Simulation summary

Crystal & System & Functional & Remark & Zero-point correction to the forward barrier (with hydrogen) [eV] & Zero-point correction to the forward barrier (with deuterium) [eV] & Zero-point correction to the reverse barrier (with hydrogen) [eV] & Zero-point correction to the reverse barrier (with deuterium) [eV] & Zero-point correction to the reaction energy (with hydrogen) [eV] & Zero-point correction to the reaction energy (with deuterium) [eV] \\
\hline
a Si dangling bond (backed by two O and one Si) near the interface of SiO2 on Si(111) & 1.4 Å into the amorphous SiO2 from interface 1, total charge +1, reaction: Si-H + H on an anion → bare Si + H2 & r2SCAN meta-GGA & one path at one site in one model; the reactants have a lower arrangement; only H's modes are counted; the same calculation in HSE06 missed its lab check & -0.176 & -0.125 & -0.029 & -0.021 & -0.147 & -0.104 \\
missing O atom near the interface of a Si$_4$O$_5$N$_2$ film on Si(001) & 1.9 Å into the amorphous Si4O5N2 from interface 1, total charge 0, reaction: Si-Si + H2 → Si-H + H-Si & r2SCAN meta-GGA & one path at one site in one model; only H's modes are counted; not checked against measurements & -0.029 & -0.021 & -0.115 & -0.081 & 0.086 & 0.061 \\
a regular O atom near the interface of amorphous SiO2 on amorphous InGaZnO4 (model 2) & 1.2 Å into the amorphous InGaZnO4 from interface 1, total charge +1, reaction: O-H → H on another O, sought towards the channel's middle & r2SCAN meta-GGA & one path at one site in one model; only H's modes are counted, with one too many at the saddle; not checked against measurements & -0.108 & -0.076 & -0.102 & -0.072 & -0.005 & -0.004 \\